DFT results

| crystal | symmetry | case | theory | remark | principal value of A(⁶⁹Ga) closest to zero [MHz] | ⁶⁹Ga A-tensor eigenvalue of intermediate magnitude [MHz] | gallium-69 hyperfine parameter along the principal axis of strongest coupling [MHz] |
|---|---|---|---|---|---|---|---|
| monoclinic gallium sesquioxide | - | defect pair of a N dopant on an O site and a Mg dopant on a Ga site, charge +3, spin 1/2, on the O site with 3 Ga at a mean 1.91 Å and the Ga site with 6 O at a mean 2.00 Å, about C1 symmetry, nucleus: Ga with 4 O at 1.77 to 1.98 Å, 2.58 Å from the atom with the most spin | HSE | the isotropic part lacks core polarization | 67.4 | 70.3 | 89.9 |
| wurtzite GaN | P63mc | Li on Ga's site next to Sc on Ga's site, charge 0, spin 1, about Cs symmetry, nucleus: Ga with 4 N at 1.93 to 1.96 Å, 1.96 Å from the atom with the most spin, mean of 2 alike | HSE | the isotropic part lacks core polarization | -45.6 | -49.6 | -50.2 |
| gallium monoarsenide | - | defect pair of a Si dopant on a Ga site and a N dopant on an As site, charge 0, spin 1/2, about Cs symmetry, nucleus: Ga with 4 As at 2.45 to 2.48 Å, 7.59 Å from the atom with the most spin, mean of 2 alike | HSE | this charge is never the stable one; probably depends on the cell's size; rough, as it's sensitive to the k-mesh; the isotropic part lacks core polarization | 144 | 145 | 153 |